First-principles data

| Compound | Space group | Case | Functional | Remark | Isotropic ¹¹B hyperfine coupling a [MHz] | Axial ¹¹B hyperfine coupling b (A∥ = a + 2b) [MHz] | Quadrupole coupling eQVzz/h of ¹¹B [MHz] | Net spin on the atom (in its Voronoi cell) [electrons] |
|---|---|---|---|---|---|---|---|---|
| BN | F-43m | Mn on B's site, charge +2, spin 1, about Td symmetry, nucleus: B with 4 N at 1.54 to 1.58 Å, 2.63 Å from the atom with the most spin, mean of 12 alike | DD-PBE0 on HSE06 geometries | - | 7.10 | 1.75 | 0.95 | 0.013 |
| cubic magnesium oxide | Fm$\bar{3}$m | N-B pair (N$_\text{O}$–B$_\text{Mg}$), charge -1, spin 1/2, about Cs symmetry, nucleus: B with 1 N at 1.42 Å, 1 O at 1.50 Å and 1 Mg at 2.38 Å, part of the defect and with the most spin | DD-PBE0 on HSE06 geometries | this charge is never the stable one | 784 | 34.4 | 3.60 | 0.677 |